With vdW-DF3-opt2, we obtain for ThMgC in P4/nmm, tetragonal a formation energy per atom of -0.3 eV/atom.